Calculated properties

ordered Zn0.75Cd0.25O2 in R-3 was studied in r²SCAN+rVV10, where its mean atomic volume equals 10 A^3/atom.
K2BeO2 in I4/mmm was studied in MACE-MPA-0 (machine-learned potential), where its mean atomic volume equals 19 A^3/atom.
Within r²SCAN+D3(BJ), As3PS6 in Pm is found to have a wavenumber of the lowest-lying optical phonon at the Brillouin zone centre (negative if imaginary) of 41.57 1/cm.
silver tetraiodozincate (Ag2ZnI4) in P-42m was studied in TM, where its calculated Eg^dir equals 2.101 eV.